{"compound": "low-density amorphous InGaZnO4 (5.24 g/cm³)", "system": "O atom (bonded to 1 In, 1 Ga and 1 Zn at 1.82 to 2.09 Å) (the lower in coupling of 2 such), defect-free, melt-quenched sample 5", "method": "r2SCAN with semicore states", "remark": "such values missed their lab check; a learned potential made the glass", "C_Q (e²qQ/h) of ¹⁷O [MHz]": 4.47}